Calculated properties

At the DFT-r2SCAN level, lithium sodium carbonate in P-62m, No. 189 shows a mean Bader basin volume (Na) of 8.8 Å³, a mean Bader basin volume (Li) of 3.2 Å³, a mean Bader basin volume (C) of 3.2 Å³ and a mean Bader basin volume (O) of 16.9 Å³.

According to DFT-r2SCAN, Ag3 Au2 Y2 in Cmmm, No. 65 has a unscreened plasma energy of free electrons of 4.55 eV, a least unscreened plasma energy over polarisations of 4.30 eV, a lowest plasmon of 10.80 eV, a plasmonic quality −ε1/ε2 at 633 nm of 0.29, a sunlight absorbed by an opaque piece of 40 % and a daylight through a 10 nm film of 30 %.